DFT (r2SCAN) run on AsCoSc2 (#38), (010) face, 10.7 Å thick finished: average nearest-neighbor distance = 2.583 Å, distance between the top and bottom atomic planes of the slab = 9.249 Å, smallest interatomic separation = 2.435 Å
hybrid DFT (HSE06) run on AuCo2Sc4 (#166), (0001) face, 14.2 Å thick finished: computed electronic band gap = 0.00 eV
r²SCAN+SOC run on AlBa12Zn2 (#87) (remark: doubtful: it includes the strain energy of another functional's geometry) finished: heat of formation = -0.08 eV per atom
HSE06+D3(BJ) run on Se10Sn4V (#12), 2D sheet, 2-layer (remark: doubtful: the cells may differ in a second way, such as a distortion that only some of them made, so their differences needn't come from the stated change) finished: net magnetization = 0.07 μ_B/atom
DFT (PBEsol) run on zeta-C3V4, (11-20) face, 4.3 Å thick finished: surface energy γ = 3.56 J/m2
rev-vdW-DF2 run on I3Li2Tl (#115), neutral iodine self-interstitial (I_{i}), supercell size: 48 atoms finished: net magnetic moment of the simulation cell (spin only) = 0.995 Bohr magnetons, max. atomic spin moment m_s = 0.233 Bohr magnetons
DFT (PBEsol) run on Cd4HgMgS6 (#8), neutral mercury-on-cadmium antisite defect (Hg_{Cd}) (site 2 of 4), 36-atom cell, μ_i = μ_i(pure element) finished: formation energy E_f = 0.91 eV
r²SCAN+SOC run on GaRuV (#107) (remark: doubtful: it includes the strain energy of another functional's geometry) finished: heat of formation = -0.39 eV per atom
DFT (PBEsol) run on AgMgSr (#129) (remark: without LO-TO splitting) finished: ω_max(Γ) = 230 cm-1
vdW-DF-cx run on Nb3AlC2N2 (P3m1), neutral N vacancy (next to 3 Al and 1 Nb), 32-atom cell finished: near-Fermi-level density of states (DOS, window half-width ≈ 0.4 eV) = 0.501 states/eV per atom
DFT (PBEsol) run on Ir2TaZr (#123), substitutional ruthenium impurity at the iridium site (Ru_{Ir}), on 1 of 16 sublattice sites finished: near-Fermi-level density of states (DOS, window half-width ≈ 0.4 eV) = 0.741 states/eV per atom
MS0 run on Al3Fe4Si (#123) finished: net magnetization = 0.22 μ_B/atom